DFT results

r2SCAN meta-GGA gives Y3Zn3Ga8 in Immm, #71 a nearest-neighbour Ga–Ga distance of 2.52 Å, a distance between the nearest zinc and gallium atoms of 2.56 Å and a distance between the nearest yttrium and gallium atoms of 3.05 Å.